Simulation summary

Mg$_{2}$OsH$_{6}$ in Fm$\bar{3}$m was studied in G0W0 with the Bethe-Salpeter equation (from r²SCAN), where its computed optical gap by G0W0 and the Bethe-Salpeter equation equals 4.45 eV, its energy of the lowest direct exciton by G0W0 and the Bethe-Salpeter equation equals 4.47 eV and its computed binding energy of the exciton that the optical gap counts equals 0.64 eV.

tetragonal YOCl in P4/nmm was studied in G0W0 with the Bethe-Salpeter equation (from r²SCAN), where its computed optical gap by G0W0 and the Bethe-Salpeter equation equals 6.74 eV, its energy of the lowest direct exciton by G0W0 and the Bethe-Salpeter equation equals 6.77 eV and its computed binding energy of the exciton that the optical gap counts equals 0.55 eV.

InAsO4 in P2/c was studied in G0W0 with the Wannier-Mott model (from r²SCAN) (remark: with the Wannier-Mott model standing in for that equation, estimated for the indirect exciton, with the direct one at 3.62 eV), where its computed optical gap by G0W0 and the Bethe-Salpeter equation equals 3.51 eV.

Within G0W0 with the Bethe-Salpeter equation (from r²SCAN), Cs3TlV2O6F2 in P-3m1 is found to have a computed optical gap by G0W0 and the Bethe-Salpeter equation of 3.74 eV, an energy of the lowest direct exciton by G0W0 and the Bethe-Salpeter equation of 3.77 eV and a computed binding energy of the exciton that the optical gap counts of 2.43 eV.

zinc aluminate spinel in Fd$\bar{3}$m was studied in G0W0 with the Bethe-Salpeter equation (from r²SCAN), where its computed optical gap by G0W0 and the Bethe-Salpeter equation equals 6.77 eV, its energy of the lowest direct exciton by G0W0 and the Bethe-Salpeter equation equals 6.79 eV and its computed binding energy of the exciton that the optical gap counts equals 0.44 eV.